DFT results

- Pd3Zn [P63/mmc]: DFT-PBEsol (remark: doubtful) electronic DOS in a window of about ±0.4 eV centered on the Fermi energy 0.833 states/eV per atom
- SnGe3 [R3m, no. 160]: PET-OMAD-S (machine-learned potential) ΔHf 0.05 eV per atom
- LaRu3SiSb [P-6m2], (11-20) surface, 5.7 Å film: PET-OMat-S (machine-learned potential) specific surface energy 1.28 J/m^2
- fcc Ti, neutral vacancy (V(Ti)), 27-atom supercell: DFT (LDA) electronic DOS in a window of about ±0.4 eV centered on the Fermi energy 1.583 states/eV per atom
- AgAlTe2 [I-42d, no. 122], Hg dopant on an Ag site (Hg(Ag)), 25% Hg doping: DFT-r2SCAN cell parameter a 6.498 Å, unit cell dimension c 11.98 Å, avg. dopant–NN distance (4 neighbors) 2.980 Å, ΔV_atom/V_atom 3.095 %
- AgTaO3(11-20) [R-3c, no. 167], film thickness 5.5 Å: PET-OMat-S (machine-learned potential) specific surface energy 0.51 J/m^2
- Hg3Zn2SeTe4(11-20) [R3m, no. 160], film thickness 8.8 Å: DFT (LDA) electron affinity 4.14 eV
- InAs, (001) film, thickness t ≈ 14 Å: DFT-PBE cell parameter a 4.058 Å, mean nearest-neighbour distance 2.836 Å, vertical height h between the lowest and highest atoms 11.70 Å